Calculated properties

compound  symmetry  case  method  remark  highest zone-center phonon frequency [cm-1]
orthorhombic Al$_{5}$P$_{3}$Se$_{3}$  Pmm2, No. 25  -  PET-MAD-S 1.6 (machine-learned potential)  without LO-TO splitting  462
rhombohedral HgAs$_{4}$Sb$_{4}$S  R3m, No. 160  -  PET-OMat-S (machine-learned potential)  doubtful: it relaxed to a cell whose proportions differ from the given one's by over 8%; without LO-TO splitting  239
trigonal Sn$_{2}$Ge$_{9}$Si  P3m1, No. 156  -  SevenNet-0 (machine-learned potential)  without LO-TO splitting  321
tetragonal TiAu$_{4}$  I4/mmm, No. 139  -  DFT (PBEsol)  without LO-TO splitting  214
tetragonal TaNbCo$_{2}$Si$_{2}$  P$\bar{4}$m2, No. 115  -  MACE-MPA-0 (machine-learned potential)  without LO-TO splitting  286
L12 TaRh3  Pm-3m  -3.6% uniaxial strain along [110]  r2SCAN meta-GGA  without LO-TO splitting  268
tetragonal V$_{2}$Tl  I4/mmm, No. 139  at the lattice parameters of Nb$_{2}$Tl  HISS  without LO-TO splitting  290
orthorhombic SnSi$_{5}$C$_{6}$  C222, No. 21  -  PET-OMAD-S (machine-learned potential)  without LO-TO splitting  828
cubic Ni$_{2}$P  Fm$\bar{3}$m, No. 225  -  DFT (PBEsol)  without LO-TO splitting  372
rhombohedral PdPt$_{2}$Te$_{3}$Se$_{3}$  R3, No. 146  -  rVV10  without LO-TO splitting  183
BaCu4As2  Cmmm  -  DFT (PBEsol)  without LO-TO splitting  254
BaSr  Pm-3m  -  r2SCAN meta-GGA  without LO-TO splitting  90
orthorhombic Ga$_{3}$Al$_{2}$P$_{3}$Sb$_{2}$  Imm2, No. 44  -1% biaxial strain parallel to (001)  r2SCAN meta-GGA  without LO-TO splitting  423
rhombohedral CdZn$_{2}$In$_{2}$O$_{6}$  R3m, No. 160  -  r2SCAN meta-GGA  without LO-TO splitting  675
pyrophyllite dehydroxylate (Al$_{2}$Si$_{4}$O$_{11}$)  -  -  HSE06+D3(BJ)  without LO-TO splitting  1152
tetragonal Cd$_{4}$PbS$_{5}$  I4/mmm, No. 139  -  PET-MAD-S 1.6 (machine-learned potential)  without LO-TO splitting  286
cubic CrIr$_{3}$  Pm$\bar{3}$m, No. 221  +1.5% biaxial strain parallel to (110)  DFT (PBEsol)  without LO-TO splitting  189
orthorhombic Fr$_{2}$K$_{6}$Te$_{3}$Se  Fmm2, No. 42  at the lattice parameters of Fr$_{2}$Rb$_{6}$Te$_{3}$Se  DFT (PBEsol)  without LO-TO splitting  115
trigonal Mg$_{2}$MnHgTe$_{4}$  P3m1, No. 156  at the lattice parameters of Mg$_{2}$CdHgTe$_{4}$  HSE06 hybrid DFT  without LO-TO splitting  262
orthorhombic Zr$_{3}$VN$_{4}$  Pmm2, No. 25  -  DFT (PBEsol)  without LO-TO splitting  687
tetragonal ordered In$_{0.5}$Al$_{0.5}$Sb  P$\bar{4}$m2, No. 115  (001) biaxial strain, ε$_{∥}$ = +1.6%, ε$_{⊥}$ = 0  r2SCAN meta-GGA  without LO-TO splitting  311
cubic MnTiF$_{6}$  Fm$\bar{3}$m, No. 225  -  HSE06 hybrid DFT  without LO-TO splitting  663
triclinic SrCuAgGeS$_{3}$Se  P1, No. 1  under an applied pressure of 4 GPa  PET-OMAD-S (machine-learned potential)  without LO-TO splitting  401
trigonal Hf$_{2}$TiSe$_{4}$Te$_{2}$  P3m1, No. 156  [11$\bar{2}$0]–[0001] shear strain: +4.5%  rVV10  without LO-TO splitting  265